Compound & Space group & System & Functional & Remark & PL band width W(300 K) for electron capture by the +1 state [eV] \\
\hline
rhombohedral yttrium oxyfluoride & No. 166 & Bi incorporated on the Y sublattice (BiY) & HSE06 & a charge may not be stable & 0.71 \\